Calculated properties

TaNb2Au [Cmmm], (001) surface by RPBE -> adsorption energy of intact H2O (RPBE) -0.11 eV